DFT results

Within PBE, a (111)-oriented surface of vacancy-ordered double perovskite Cs₂WCl₆ [#225] (18.3 Å film) is found to have a work function of 3.8 eV.

Within PBEsol, HfNF [#216] is found to have a lattice constant a of 5.126 Å.

Within AM05, CsCl-type RuAl is found to have a formation energy of -0.6 eV/atom. As measured, RuAl (Pm-3m) has a formation enthalpy of -120 kJ/mol.

Al3P2Sb [Imm2] was studied in PBEsol, where its calculated band gap equals 0.6 eV.